TiIrO₄(100) surface (space group I-4m2), 5.8 Å film / DFT (PBE) / computed band gap: 0.00 eV
BiScSeTe₂, neutral missing tellurium atom (V_Te) (next to 1 Bi and 2 Sc) in a sheet, 20-atom cell, from the pure elements / PET-OMAD-S (machine-learned potential) / defect formation energy: 2.04 eV
α-cristobalite GeO2 (space group P41212) / MACE-MPA-0 (machine-learned potential) / energy of formation: -1.79 eV per atom [expt.: GeO2 (phase not stated): formation enthalpy -580 kJ/mol (298 K)]
ordered ZnS₀.₅Se₀.₅ (space group P-4m2) / DFT (PBEsol) / lattice constant a: 3.888 Å / lattice constant c: 5.497 Å